{"formula": "hexagonal tungsten carbide (WC)", "sg": "P-6m2", "case": "WC-type structure, in uniaxial strain normal to (0001), lateral lattice held", "xc": "DFT (r2SCAN)", "remark": "past the first instability in r2SCAN", "distance between the W-C neighbours that the load stretches most (at 33% tensile strain) [Å]": 2.526}